DFT results

MnNiP2 [Pmc21, no. 26], non-spin-polarized; r²SCAN; average volume per atom 11.6 Å3/atom
K3GdI3Br3 [R3]; r²SCAN+rVV10; average volume per atom 41.5 Å3/atom